Ti6MoFe (I4/mmm), Ta substituting for Mo, 1 in 4 | DFT-r2SCAN | mean density of states in a window of roughly ±0.4 eV centred on E$_{F}$ 1.361 states/eV per atom
Cu$_{4}$Ni$_{5}$Pd$_{3}$Sn$_{4}$ (Pmmm) | DFT-PBEsol | volume per atom 13.7 Å^3/atom
Cl$_{6}$PdTl$_{2}$ (Fm$\bar{3}$m) | DFT-PBEsol | incompressibility 20 GPa
CoI$_{4}$Rb$_{2}$ (P2$_{1}$/m) | EV93 | max. atomic spin moment m$_{s}$ 2.370 Bohr magnetons